DFT results

hexagonal P3W2 (P-6m2) by PET-MAD-S 1.6 (machine-learned potential) → V/N 15.6 A^3/atom
MgBeO2 (Pmc21) by HSE06 hybrid DFT → computed energy gap 6.34 eV
trigonal Al8LaZn3 (P3m1), using the Mg3LaAl8 cell parameters by DFT-LDA → DOS near EF (about ±0.4 eV) 0.469 states/eV per atom
rhombohedral Pb2SeSn2Te3 (R3m) by MACE-MPA-0 (machine-learned potential) → B0 32 GPa
monoclinic Bi2F8Zn (C2/m) by r2SCAN meta-GGA → formation energy from the elements -2.58 eV atom⁻¹
La3NAs2 (Immm) by DFT (PBEsol) → formation energy from the elements -1.32 eV atom⁻¹
BaAl2PtAu (I4mm) by r2SCAN meta-GGA → DOS near EF (about ±0.2 eV) 0.538 states/eV per atom, direction-averaged ωp 5.237 eV, intraband plasma energy for polarisation parallel to the basal plane 6.003 eV, unscreened plasma frequency along c 3.192 eV, direction-averaged ρλ 12.72 10⁻¹⁶ Ω m², in-plane ρ0 × λ (⊥ c) 9.712 10⁻¹⁶ Ω m²
Ru3Zn (I4/mmm) by DFT (PBEsol) → B0 273 GPa
monoclinic Ge5SSeTe3 (Cm), +2% (001) biaxial strain by optB86b-vdW → strain energy 3.812 meV per atom, mean biaxial stress (tension positive) 1.195 GPa
orthorhombic GeHfO8Ti2 (Cmmm) by DFT (PBEsol) → Debye temperature from elastic constants 645.1 K
MoTi3C4 (I4/mmm) by r2SCAN meta-GGA → formation energy from the elements -0.84 eV atom⁻¹
trigonal Ta4W5 (P-3m1) by DFT-LDA → V/N 16.0 A^3/atom